First-principles data

Crystal & Symmetry & Case & Method & Result \\
\hline
(11-20) Al2In3AsSb4 surface & R3m & 6.7 Å film & PBE+D3(BJ) & ionization potential (IP) 4.76 eV \\
(0001) AgLi3 surface & P6_3/mmc & 4.6 Å film & RPBE & DOS within ~0.2 eV of E_F 0.487 states/eV per atom \\